{"compound": "B2 Hf1 O6 Sn1", "space_group": "R-3, rhombohedral", "method": "r2SCAN", "remark": "has imaginary modes; without LO-TO splitting", "highest-frequency Γ mode without LO–TO splitting [cm^-1]": 1246}